With SCAN, we obtain for a (11-20) slab of MgAl2N2 (space group R-3m, #166) (9.1 Å thick film) a calculated smallest direct gap of 1.209 eV.